Computed values

HSE06 run on interstitial O defect in the near-interface region of a SiO2/4H-SiC(1-100) stack, 0.0 Å into the 4H-SiC from interface 2, bonded to 2 Si at charge +1, bonded to 2 Si at charge -2 (remark: one site in one model; one charge is only metastable; the defect moves or rebonds away from this site; this method missed its lab check) finished: transition level above valence band of 4H-SiC (+1/0) = -0.09 eV, transition level below conduction band of 4H-SiC (+1/0) = 3.22 eV, transition level above valence band of amorphous SiO2 (+1/0) = 2.37 eV, transition level below conduction band of amorphous SiO2 (+1/0) = 5.11 eV